First-principles data

Compound & System & Method & Remark & Minimum incident Xe ion energy to transfer the threshold displacement energy (any surviving defect) [eV] & Electron beam energy threshold for any lasting displacement damage [keV] \\
\hline
HfO2 & recoiling Hf atom, monoclinic baddeleyite structure, axes a < b < c, β = 99°, bonded to 7 O, 192-atom cell at 0 K, kicked about 3° off the line of one of its bonds, towards that neighbour, 3° from pointing at a bonded neighbour, 112° from the c axis, on a line that passes 0.2 Å from the O atom 2.0 Å ahead & r²SCAN molecular dynamics & this method missed its lab check in oxides; from the kinematics of one head-on collision with a free atom & 50.3 & 1570 \\